{"compound": "RhW2Ta3", "space_group": "P4/mmm, tetragonal", "method": "DFT-r2SCAN", "ε2 at 3 eV excluding the intraband (Drude) term": 15, "ε2 at 5 eV excluding the intraband (Drude) term": 17}
{"compound": "AlPd2Mg", "space_group": "P4/mmm, tetragonal", "method": "DFT-r2SCAN", "ε2 at 3 eV excluding the intraband (Drude) term": 6.0, "ε2 at 5 eV excluding the intraband (Drude) term": 5.6}